DFT results

When the reaction BC* → B* + C* on Ru/Si-terminated CsCl-type RuSi(110) is calculated with harmonic transition-state theory on rev-vdW-DF2 (remark: this method missed its lab check on barriers; the surface itself rearranges), the log10 of the forward rate coefficient in s⁻¹ at 200 °C is -0.2, the log10 of the forward rate coefficient in s⁻¹ at 300 °C is 2.1 and the log10 of the forward rate coefficient in s⁻¹ at 400 °C is 3.8.
When one excess Y atom in hydrogenated a-SiN at 20 at.% H (charge state +1, averaged over the lowest-energy site in each cell) is calculated with DFT (r2SCAN) (remark: the glass is a bond-switching model), the q_Bader(Y) is 2.18 e and the total spin magnetic moment is 0 μ_B.
When vacant O site in a stack of non-crystalline Al2O3 between Pt(111) contacts (interface #1, 2.3 Å from the electrode's outermost atomic layer, first shell of 2 Al and 1 Pt, 9.9×10¹³/cm²) is calculated with DFT (PBEsol) (remark: one site in one model; only metastable here), the ΔN_Bader of the electrode due to the defect (positive for electrons gained) is 1.05.
When V_O in amorphous In-Ga-Zn-O (In:Ga:Zn = 2:1:3 at. ratio) (S7 (162-atom structural model)) is calculated with HSE06 (relaxed in HSE06) + transition-state theory with r2SCAN prefactors (remark: a learned potential made the glass; not checked against measurements), the activation energy Ea for diffusion of the defect with charge +2 between 100 and 400 °C is 1.40 eV and the log D0 (base 10, D0 in cm²/s) from the Arrhenius relation D = D0 exp(-Ea/kT), q = +2, 100 to 400 °C is -1.1.
We ran transition-state theory on rev-vdW-DF2//r2SCAN+rVV10 on HfCl4 adsorbed on a full inhibitor layer of CF3COOH (bound by CF3COOH → C2O2F3* + ½ H2; 6.3 per nm²) on clean (0001) facet of Ru (supercell area 1.57 nm², p_gas = 10 Pa) (remark: not checked against measurements; with estimated vibrations) and found that its log10 of the fractional coverage of physisorbed or chemisorbed intact molecules in equilibrium with the gas at 250 °C, not counting reactions is -10.9.
When a surface Hf atom (bonded to 5 F, and to F of the adsorbate; 0.1 Å above the adsorbate-free surface's top heavy atom) beside reacted F2 (split into 2 × F (on Hf)) on fluorinated monoclinic HfO2(-111) with a surface F density of 18.3 × 10¹⁴ cm⁻² (0.76 nm⁻² coverage) is calculated with PBEsol ΔSCF on r2SCAN+rVV10 geometries (remark: its lab check passed, but had no case like this; the surface is metastable, as it has a lower form; its calibration, in a metal, may not carry over; other products may be lower; less sure for a transition metal in a compound), the Hf 4f7/2 XPS binding energy referred to the vacuum level of the surface before adsorption and calibrated to a single measured peak is 25.33 eV.
When Hf in place of one Nb atom 0.7 Å below the Si-terminated NbSi2(10-12) surface is calculated with RPBE on rescaled rev-vdW-DF2 geometries (remark: the same calculation in rev-vdW-DF2 missed its lab check on pure metals), the ΔE_sub (Hf from Hf(s), Nb to Nb(s)) is 0.12 eV and the ΔE_seg (this site minus the equivalent site at 4.1 Å depth) is -0.21 eV.
We ran DFT (r2SCAN) on an O atom (bonded to 2 In and 1 Ga; 3.41 Å from the defect) at interstitial H (charge -1; as a hydroxyl; nearest metals Ga at 2.3 Å, In at 2.5 Å, In at 2.8 Å, In at 3.1 Å and In at 3.4 Å) in amorphous In-Ga-O with In:Ga = 1:1 (remark: not checked against measurements; a learned potential made the glass; metals trap two of the electrons, and in HSE06 such forms are almost never as stable as charge +1; includes a lasting rearrangement of the glass; without the cell's charged background, about 0.2 eV higher per unit of positive charge; with the core hole its sign may differ) and found that its O 1s binding energy shift without final-state effects, relative to the O average in the defect-free film is -0.38 eV and its initial-state ΔBE(O 1s) vs. the same atom without the defect is -0.14 eV.
When Li3Pb (Fm-3m) (r2SCAN structure) is calculated with hybrid DFT (HSE06), the average Fermi velocity is 9.71 ×10⁵ m/s.
We ran DFT (PBEsol) on the band of the antisymmetric Si-H stretch of SiH3 bonded to Ge (2 modes per cell) at the reacting site after the step SiH4(g) → SiH3* + H* (at the two atoms of one dimer (bare Si and bare Ge)) on H/Si(001)-(2×1) (fully covered apart from the reacting sites) (2.4 nm² per periodic cell) (remark: not checked against measurements; the product may have lower forms) and found that its infrared band strength per cell for out-of-plane polarisation is 8.3 km/mol.
When the decomposition of the BF adsorbate to B and F adatoms on molybdenum (111) is calculated with RPBE//rev-vdW-DF2 (remark: not checked against measurements), the ΔE_rxn (species adsorbed separately) is -0.26 eV.
When the gas-phase formation of CoH(CO)3 and SiHCl2CH2CHCH2 from Co(CH2CHCH2)(CO)3 and SiH2Cl2 via ligand exchange is calculated with ωB97X-D3(BJ), the entropy of activation at 298 K with respect to the free reactants (singlet channel, 1 bar standard state) is -176.1 J/(mol K) and the ZPE contribution to ΔH‡ relative to the separated reactants on the singlet surface is 1.2 kJ mol⁻¹.